{"formula": "MgZnO₂(112̄0) surface", "sg": "R3̄m, No. 166", "case": "d_slab = 7.5 Å", "xc": "HSE06@PBE", "electron affinity [eV]": 3.43}
{"formula": "WMoS₂Se₂", "sg": "Cm, No. 8", "case": "2D form, 2-layer-thick film", "xc": "PBE+D3(BJ)", "remark": "doubtful", "electron affinity [eV]": 4.05}
{"formula": "InGaPAs", "sg": "R3m", "case": "(11-20) surface, 8.3 Å film", "xc": "r2SCAN+D3(BJ)", "electron affinity [eV]": 3.86}
{"formula": "ZnO (zinc monoxide)", "case": "slab cut parallel to the (100) plane, thickness ≈ 11 Å, Cd substituted for the outermost Zn", "xc": "GGA-PBEsol", "electron affinity [eV]": 4.93}
{"formula": "PbZnSSe(101̄0) surface", "sg": "P6₃mc, No. 186", "case": "d_slab = 6.8 Å", "xc": "HSE06@PBE", "electron affinity [eV]": 3.19}
{"formula": "Ga2PAs", "sg": "P3m1", "case": "(11-20) surface, 4.0 Å film", "xc": "GGA-PBE", "electron affinity [eV]": 3.73}
{"formula": "rhombohedral tetraaluminium tricarbide(112̄0) surface", "case": "d_slab = 6.7 Å", "xc": "PBE+D3(BJ)", "electron affinity [eV]": 3.31}
{"formula": "rutile (titanium(IV) oxide)", "case": "(001) surface plane, d_slab = 5.9 Å", "xc": "revPBE", "electron affinity [eV]": 3.93, "measured": "TiO2 (rutile, P42/mnm): electron affinity 3.9 eV (approximate)"}
{"formula": "SnSi₂(100) surface", "sg": "Imma, No. 74", "case": "6.1 Å thick hydrogen-passivated film", "xc": "r2SCAN meta-GGA", "electron affinity [eV]": 3.60}
{"formula": "BN", "sg": "Fmm2", "case": "sheet, 2 layers", "xc": "optB88-vdW", "electron affinity [eV]": 1.87, "measured": "BN (cubic, F-43m): electron affinity -0.3 eV"}
{"formula": "beta-trisilicon tetranitride(0001) surface", "sg": "P6₃/m, No. 176", "case": "d_slab = 7.3 Å", "xc": "GGA-PBE", "electron affinity [eV]": 3.88, "measured": "Si3N4 (amorphous): electron affinity 2.1 eV"}
{"formula": "Ge₂N₂O(010) surface", "sg": "Cmc2₁, No. 36", "case": "d_slab = 8.8 Å", "xc": "HSE06@PBE", "electron affinity [eV]": 4.68}
{"formula": "hexagonal gallium monophosphide(112̄0) surface", "case": "d_slab = 5.8 Å", "xc": "GGA-PBE", "electron affinity [eV]": 4.52, "measured": "GaP (F-43m): electron affinity 4 eV (300 K)"}
{"formula": "CuAlI4", "sg": "C2/m", "case": "sheet, 1 layer", "xc": "PBE+D3(BJ)", "electron affinity [eV]": 4.16}
{"formula": "B1 lithium chloride(001) surface", "case": "d_slab = 15.4 Å", "xc": "LAK", "electron affinity [eV]": 0.74}
{"formula": "Na₃PS₄ (sodium tetrathiophosphate)", "case": "slab cut parallel to the (001) plane, ca. 14 Å thick, in the ordered crystal's own setting, outermost S sites occupied by Se", "xc": "GGA-PBEsol", "electron affinity [eV]": 3.63}